Calculated properties

* Zr4NbN5 [R-3m], neutral H in an interstitial position, vs. pure elements, 30 atoms/cell: WC (remark: doubtful: it includes the strain energy of another functional's geometry) defect formation enthalpy ΔH_f 1.19 eV
* Sn2BiSb3Te8 [Cm], neutral Te self-interstitial, vs. pure elements, 42 atoms/cell: DFT-LDA (remark: doubtful: it includes the strain energy of another functional's geometry) defect formation enthalpy ΔH_f 0.97 eV
* Cu2ZnAlTe4 [I-42m], neutral Al-on-Cu antisite, 32-atom cell, from the pure elements: r2SCAN meta-GGA defect formation enthalpy ΔH_f -1.34 eV
* In6GaAs7 [I-4m2], neutral As vacancy (site 2 of 4), 28-atom cell, from the pure elements: r²SCAN+D3(BJ) defect formation enthalpy ΔH_f 2.87 eV
* Mg14GaSn [P-6m2], neutral Mg self-interstitial, vs. pure elements, 32 atoms/cell: GGA-PBEsol (remark: doubtful: a label or description may not fit the structure that was computed) defect formation enthalpy ΔH_f 1.36 eV
* Zr2Nb2CN [P4mm], neutral C-on-N antisite, vs. pure elements, 24 atoms/cell: BEEF-vdW (remark: doubtful: it includes the strain energy of another functional's geometry) defect formation enthalpy ΔH_f 0.74 eV
* BiSb5SeTe8 [P1], neutral Te vacancy (site 8 of 8), 30-atom cell, from the pure elements: DFT-LDA (remark: doubtful: it includes the strain energy of another functional's geometry) defect formation enthalpy ΔH_f 1.97 eV
* SrPdRhGe2 [P4/nmm], neutral Rh vacancy, 30-atom cell, from the pure elements: r2SCAN meta-GGA defect formation enthalpy ΔH_f 2.18 eV